First-principles data

r2SCAN+rVV10 predicts that ordered Sr₀.₂₅Ca₀.₇₅SbS₂F (P1) has a volume per atom of 21.2 Å^3/atom.
r²SCAN predicts that NaLiGeP₂ (P2/m) has a volume per atom of 19.7 Å^3/atom.